Simulation summary

Al₄TeSeS₂ (space group P3m1), at 3 GPa | r2SCAN+D3(BJ) | a-axis lattice constant: 3.681 Å | c lattice constant: 15.58 Å | density ρ: 3.438 g/cm³ | mean distance to the closest neighbouring atom: 2.408 Å | shortest Te nearest-neighbour distance: 2.563 Å | longest Te bond length in the first coordination shell: 2.563 Å
matlockite (PbFCl) (space group P4/nmm), -3% biaxial strain in the (100) plane | PBEsol (remark: without LO-TO splitting) | highest phonon wavenumber at q = 0 (without LO–TO splitting): 298 cm⁻¹